{"formula": "Hf2ZrNb2S10 (hafnium zirconium niobium sulfide)", "sg": "P3m1", "case": "vanadium-on-Nb substitution (site 1 of 2), sublattice concentration 1/6", "xc": "r2SCAN+D3(BJ)", "remark": "doubtful: the cells may be in different spin or electronic states, so their differences needn't come from the stated change", "substitution energy [eV]": 0.14}
{"formula": "LuNbO4 (lutetium niobium oxide)", "sg": "P2/c", "xc": "PBEsol", "volume [Å³/atom]": 11.7}
{"formula": "Hf3Pd5", "sg": "P4/mmm", "xc": "r2SCAN+D3(BJ)-ATM", "calculated band gap [eV]": 0.00}
{"formula": "RbNaZnS2 (rubidium sodium zinc sulfide)", "sg": "C2/c", "case": "neutral V(S), pure-element reservoirs, 30-atom supercell", "xc": "PBEsol", "formation energy [eV]": 3.52}
{"formula": "Al4CO4", "sg": "Cmc2_1", "case": "Cr(Al) (site 2 of 3), sublattice concentration 1/24", "xc": "HSE06", "calculated widest gap near the Fermi level [eV]": 3.160, "calculated gap between filled and empty levels [eV]": 3.160, "net spin moment of the cell [μB]": 3, "largest spin moment on one atom [μB]": 2.531}
{"formula": "Ti-Mn-Cu compound Ti8MnCu3", "sg": "P4/mmm", "case": "Cd(Cu) (site 1 of 2), sublattice concentration 1/12", "xc": "r2SCAN", "lattice constant a [Å]": 2.953, "lattice constant c [Å]": 20.91, "mean distance from the doped site to its 12 nearest neighbours [Å]": 2.858, "change in volume per atom [%]": 1.256}
{"formula": "Y-Ni-Zn compound Y2NiZn7", "sg": "P-4m2", "case": "neutral Ni(Zn) (site 1 of 5), pure-element reservoirs, 30-atom supercell", "xc": "HSE06", "remark": "doubtful: it includes the strain energy of another functional's geometry", "formation energy [eV]": -0.05}
{"formula": "Ru-Ni compound RuNi7", "sg": "Fm-3m", "xc": "r2SCAN", "density of states within about 0.4 eV of the Fermi level [states/eV per atom]": 1.065, "spin polarisation near the Fermi level [%]": -63.48, "largest spin moment on one atom [μB]": 1.572}
{"formula": "YScO4 (yttrium scandium oxide)", "sg": "Cm", "xc": "MACE-MPA-0 (machine-learned potential)", "bulk modulus [GPa]": 164}
{"formula": "VWRh6", "sg": "P-6m2", "case": "neutral N interstitial, 24-atom cell, from the pure elements", "xc": "PBEsol", "formation energy [eV]": 1.22}
{"formula": "L10 AuCu", "case": "Ge(Au), 6.25% Ge doping", "xc": "r2SCAN", "lattice constant a [Å]": 2.890, "lattice constant c [Å]": 3.469, "mean distance from the doped site to its 12 nearest neighbours [Å]": 2.716, "change in volume per atom [%]": -0.271}
{"formula": "Pb2SSe(001) surface", "sg": "I4_1/amd", "case": "9.0 Å thick film", "xc": "EV93", "ionization potential [eV]": 3.89}
{"formula": "Ti-In compound Ti5In4", "case": "(110)-oriented film, thickness ~7 Å, Pb replacing the outermost In atoms", "xc": "rev-vdW-DF2", "calculated band gap [eV]": 0.00}
{"formula": "LaRhC2", "sg": "P41", "case": "Ni substituting for Rh, 1 in 8", "xc": "r2SCAN", "substitution energy [eV]": 0.35}
{"formula": "Au-Ag compound AuAg3", "sg": "Cmcm", "case": "(010) surface plane, 9.9 Å thick film", "xc": "PBEsol", "work function [eV]": 4.73}
{"formula": "V-Mo-Mn compound V6MoMn", "sg": "Cmmm", "xc": "SevenNet-0 (machine-learned potential)", "highest zone-centre vibration of the computed cell [cm⁻¹]": 231.8}
{"formula": "Cs2PoCl2Br4", "sg": "I4/mmm", "case": "Sb(Po), sublattice concentration 1/4", "xc": "WC", "net spin moment of the cell [μB]": 1, "largest spin moment on one atom [μB]": 0.172}
{"formula": "Co3Cu", "sg": "P-6m2", "xc": "MS-B86bl", "density of states within about 0.4 eV of the Fermi level [states/eV per atom]": 0.733, "spin polarisation near the Fermi level [%]": -58.39, "largest spin moment on one atom [μB]": 1.798}
{"formula": "Fe-Ir compound Fe5Ir", "sg": "Cmmm", "case": "(100) surface plane, 4.0 Å thick film", "xc": "PBEsol+SOC", "surface energy [J/m2]": 2.67}
{"formula": "C14 Be2W", "sg": "P63/mmc", "case": "neutral Be vacancy (site 1 of 2), 36-atom cell, W-rich", "xc": "rSCAN", "remark": "doubtful: it includes the strain energy of another functional's geometry", "formation energy [eV]": 2.52}
{"formula": "Cu-Al compound Cu7Al", "sg": "Fm-3m", "case": "neutral Al(Cu) (next to 2 Al and 10 Cu), 32-atom supercell", "xc": "LDA", "density of states within about 0.4 eV of the Fermi level [states/eV per atom]": 0.293}
{"formula": "Rb2NiCl5 (rubidium nickel chloride)", "sg": "I4mm", "xc": "r2SCAN", "density [g/cm³]": 2.880, "mean distance to the nearest neighbour [Å]": 2.526, "lattice constant a [Å]": 7.080, "lattice constant c [Å]": 9.360, "mean distance from Rb to its 10 nearest neighbours [Å]": 3.461}
{"formula": "YTlGeBr6", "case": "(11-20)-oriented film, ~14 Å thick, indexed on the ordered crystal's axes, outermost Br replaced by Cl", "xc": "HISS", "ionization potential [eV]": 7.14}
{"formula": "In2CuMnS4 (indium copper manganese sulfide)", "sg": "I-42m", "xc": "mBEEF", "density of states within about 0.4 eV of the Fermi level [states/eV per atom]": 0.339, "spin polarisation near the Fermi level [%]": -44.77, "largest spin moment on one atom [μB]": 4.273}